4H-SiC (P63mc), B on Si's site next to a vacancy of C, 4H polytype, charge 0, spin 1/2, on the hexagonal site of C and the quasi-cubic site of Si, about Cs symmetry, nucleus: C with 4 Si at 1.87 to 1.88 Å, 1.88 Å from the atom with the most spin / PBEsol on HSE06 geometries / A_iso(¹³C) 9.26 MHz / ¹³C anisotropic hyperfine parameter b (A∥ = a + 2b) 3.41 MHz / atomic spin population (Voronoi partitioning) 0.038 electrons